When CoCrO4 (phase not stated) is measured, the density is 4 g/cm³ (298 K). Calculations on CoCrO4 in R-3 with r2SCAN+U+rVV10 yield a mass per unit volume of 2.97 g/cm^3 and an energy relative to competing phases of 119 meV/atom.
With r2SCAN meta-GGA, we obtain for Sr6O5(O2) in P4/nmm a weighted surface energy γ̄ (Wulff shape) of 0.48 J m⁻², an area fraction of the dominant facet family in the Wulff shape of 47 %, a flatness of the equilibrium crystal habit of 1.88, a particle elongation (Gibbs–Wulff construction) of 1, a Wadell sphericity of the Wulff polyhedron of 0.78 and an energy of formation of a 5 nm nanocrystal of -2.680 eV atom⁻¹.